Simulation summary

formula	symmetry	system	method	result
Fe$_{6}$Ga$_{6}$Mn	Immm, #71	-	DFT (r2SCAN)	calculated density 7.53 g cm⁻³; formation energy with respect to competing phases -11 meV/atom; atomization energy per atom 3.86 eV per atom; D(E$_{F}$) 0.33 per eV per atom
K8Pb3SnCl16	C2/m	-	r2SCAN+rVV10	shear elastic modulus 9 GPa; Young's modulus 24 GPa
Ag$_{2}$CdSe$_{3}$SiTe	P1, #1	-	hybrid DFT (HSE06)	total magnetic moment per atom 0.00 μB per atom
Ca$_{2}$Rh$_{2}$Zn	Immm, #71	-	DFT (r2SCAN)	root mean square Fermi velocity 5.57 10⁵ m/s; ħω_p,a 4.16 eV; unscreened plasma frequency along b 4.78 eV; c-axis plasma frequency 3.01 eV
half-Heusler MnNiSb	F-43m	(110) surface	DFT (r2SCAN)	surface energy 1.31 J m-2
BrSe$_{4}$Sn$_{4}$(110) surface	I4/m, #87	-	RPBE	surface energy 0.02 J m-2
Ti2WIn	P4/mmm	-	DFT (r2SCAN)	calculated density 9.41 g cm⁻³; formation energy with respect to competing phases -32 meV/atom; atomization energy per atom 5.15 eV per atom; D(E$_{F}$) 0.60 per eV per atom
AlNb$_{6}$Os(210) surface	Pm-3, #200	-	DFT (r2SCAN)	surface energy 2.61 J m-2
pyrochlore La2Hf2O7	Fd-3m	-	DFT (r2SCAN)	shear elastic modulus 95 GPa; Young's modulus 241 GPa
O$_{8}$SnTi$_{3}$	P2/m, #10	-	hybrid DFT (HSE06)	enthalpy of formation -2.79 eV per atom
CuLi$_{2}$Mg$_{6}$	P-3m1, #164	-	DFT (r2SCAN)	bulk modulus K 40 GPa
BCaNNi	P4/nmm, #129	-	DFT (r2SCAN)	shear elastic modulus 80 GPa; Young's modulus 202 GPa